With LDA, we obtain for hexagonal MnFe3 (P-6m2, no. 187) a mean density of states in a window of roughly ±0.2 eV centred on EF of 1.150 states/eV per atom, a mean Fermi velocity ⟨vF⟩ of 3.338 10⁵ m/s and a relative energy E_rel (reference: Cmmm structure) of -84.81 meV per atom. Calculations on trigonal CoPt2Ni (P3m1, no. 156) with EAM (force field) yield a lowest ω_opt(Γ) (< 0 if imaginary) of 61.29 cm⁻¹. Calculations on monoclinic Ta5Nb (P2/m, no. 10) with RPBE yield a computed band gap of 0.00 eV. With MACE-MPA-0 (machine-learned potential), we obtain for cubic LaYSc2O6 (Fm-3m, no. 225) a mean atomic volume of 13.2 A^3/atom. Calculations on monoclinic LaScTa2O8 (Cm, no. 8) with SevenNet-0 (machine-learned potential) yield a lowest ω_opt(Γ) (< 0 if imaginary) of 63.83 cm⁻¹. Calculations on monoclinic ordered GeS0.125Se0.875 (Pm, no. 6) with rev-vdW-DF2 yield a min. Se–1NN distance of 2.578 Å and a longest center-to-vertex distance in the Se coordination polyhedron of 2.608 Å. Calculations on orthorhombic MnFePtNi (Pmmm, no. 47) ((001) in-plane biaxial strain of +1.2%) with LDA yield a computed band gap of 0.00 eV. Calculations on orthorhombic VSi (Cmmm, no. 65) with PBE yield a density of 5.047 g cm⁻³, an average distance from each atom to its closest neighbor of 2.482 Å, a unit-cell edge length a of 3.274 Å, a unit-cell parameter b of 4.256 Å, a lattice constant c of 3.733 Å and a mean V-site bond distance (CN = 12) of 2.666 Å. With vdW-DF, we obtain for tetragonal NaReO4 (I4_1/amd, no. 141) (remark: without LO-TO splitting) a highest Γ-point phonon frequency of 961 cm⁻¹. With PBEsol, we obtain for a 2D sheet of GeSb2SeTe3 a lowest ω_opt(Γ) (< 0 if imaginary) of 40.32 cm⁻¹. Calculations on NiFe (P4mm) with PBE yield a ΔEf of -0.04 eV atom⁻¹. Calculations on orthorhombic AuAg2Sn3 (Cmmm, no. 65) with PBE+D3(BJ) yield a ΔEf of 0.05 eV atom⁻¹.